{"compound": "MgCdBe2Te4", "space_group": "Pc", "method": "a search for surface states (r²SCAN)", "remark": "may differ on a face or cut of like energy", "theoretical part of the gap that surface states fill [eV]": 0.17, "theoretical reach of filled surface states into the gap [eV]": 0.00, "theoretical reach of empty surface states into the gap [eV]": 0.17}
{"compound": "Sr2InN", "space_group": "Cmcm", "method": "r2SCAN meta-GGA", "net magnetic moment [μB/atom]": 0.00}
{"compound": "Ta2Os5GeB2", "space_group": "P4/mbm", "method": "r2SCAN meta-GGA", "net magnetic moment [μB/atom]": 0.00}
{"compound": "Rb3Y18Sn4Se17", "space_group": "C2/m", "method": "r2SCAN meta-GGA", "shear modulus [GPa]": 35, "Young's modulus [GPa]": 88}
{"compound": "Sn3O2I2", "space_group": "Pnma", "system": "H at an interstitial site", "method": "the study of a defect (r²SCAN+rVV10, against HSE06's band edges)", "defect's formation energy in mid-gap, under the growth that favours it [eV]": 1.27}
{"compound": "Ga2GeS", "space_group": "P-4m2", "system": "(113) slab", "method": "r2SCAN meta-GGA", "surface energy [J/m2]": 0.69}
{"compound": "Pd2Cu9Au2Zn3Sb2", "space_group": "P-3m1", "method": "r2SCAN meta-GGA", "density [g/cm³]": 10.51, "energy above competing phases [meV/atom]": 94, "cohesive energy [eV/atom]": 3.38, "states at Fermi level [per eV per atom]": 0.24}
{"compound": "Rb3Y4Cu6O4I13", "space_group": "Pmma", "method": "r2SCAN meta-GGA", "volume [Å³/atom]": 30.9}
{"compound": "Cu3Hg2Al3Te8", "space_group": "P-4", "method": "r2SCAN meta-GGA", "volume [Å³/atom]": 29.2}
{"compound": "BeZrF6", "space_group": "Pnma", "method": "DFT (PBEsol)", "theoretical band gap [eV]": 5.87}
{"compound": "YCo2Si2", "space_group": "I4/mmm", "method": "a learned potential", "height above the crystal of the lowest other structure that a search finds, as a learned potential, and not DFT, relaxes both [meV per atom]": 80}
{"compound": "Ni2GeTe", "space_group": "P3m1", "method": "r2SCAN meta-GGA", "bulk modulus [GPa]": 52}
{"compound": "ScHf6TaGe16", "space_group": "Cmm2", "method": "r2SCAN meta-GGA", "net magnetic moment [μB/atom]": 0.00}
{"compound": "FeSi-type RuSi", "space_group": "P213", "measured": "density = 8.25 g/cm³ (FeSi type)", "method": "r2SCAN meta-GGA", "density [g/cm³]": 8.24, "energy above competing phases [meV/atom]": -77, "cohesive energy [eV/atom]": 6.14}
{"compound": "K3Gd3O5NH", "space_group": "Cmc2_1", "method": "HSE06 hybrid DFT", "theoretical band gap [eV]": 4.63}
{"compound": "MgGa3Sb8O16N", "space_group": "P2", "method": "QSGW with the vertex", "band gap by QSGW with the vertex [eV]": 2.74, "least direct gap by QSGW with the vertex [eV]": 2.74}
{"compound": "BaCN2 (barium cyanamide)", "space_group": "R-3m", "measured": "BaCN2 (phase not stated): formation enthalpy = -63.6 kcal/mol (298 K)", "method": "HSEsol", "formation energy [eV/atom]": -0.86}
{"compound": "KAgTe", "space_group": "P6_3/mmc", "method": "r²SCAN+rVV10", "formation energy [eV/atom]": -0.74}
{"compound": "LiZn2AlS4", "space_group": "Pmn2_1", "method": "HSE06 hybrid DFT", "volume [Å³/atom]": 19.9}
{"compound": "Cs4Cd6S9", "space_group": "P1", "system": "neutral Cd-site vacancy, Cd-rich", "method": "r2SCAN meta-GGA", "formation energy [eV]": 2.22}
{"compound": "Co9Ga8Sn2", "space_group": "P4/mmm", "method": "r2SCAN meta-GGA", "volume [Å³/atom]": 12.8}
{"compound": "NaCa2Zn2Ga9", "space_group": "Immm", "method": "r2SCAN meta-GGA", "shear modulus [GPa]": 28, "Young's modulus [GPa]": 73}
{"compound": "RaMg2As2", "space_group": "P-3m1", "method": "HSE06 hybrid DFT", "theoretical band gap [eV]": 1.70}
{"compound": "Zn3SbTe2", "space_group": "Cmc2_1", "system": "(010) slab", "method": "r²SCAN+rVV10", "work function [eV]": 5.44}
{"compound": "Ca3Pd12Ag", "space_group": "Pmmm", "method": "r2SCAN meta-GGA", "formation energy [eV/atom]": -0.39}
{"compound": "Lu2Ti3O7S2", "space_group": "Cmc2_1", "method": "HSE06 hybrid DFT", "net magnetic moment [μB/atom]": 0.00}
{"compound": "Mg16Se13S3", "space_group": "P6_3/mmc", "method": "r2SCAN meta-GGA", "net magnetic moment [μB/atom]": 0.00}
{"compound": "SrAl2Ge2", "space_group": "I4/mmm", "system": "(105) slab", "method": "r2SCAN meta-GGA", "surface energy [J/m2]": 0.56}
{"compound": "Hf5Ti2N8", "space_group": "Cmcm", "method": "r2SCAN meta-GGA", "theoretical band gap [eV]": 0.00}
{"compound": "Hg2Ti4N3", "space_group": "P-3m1", "method": "r2SCAN meta-GGA", "volume [Å³/atom]": 12.8}
{"compound": "Mg29Hf6BiN4", "space_group": "P3m1", "method": "r2SCAN meta-GGA", "net magnetic moment [μB/atom]": 0.00}
{"compound": "CsBa2Sr2Ca2H5S4", "space_group": "I4/mmm", "method": "HSE06 hybrid DFT", "theoretical band gap [eV]": 3.33}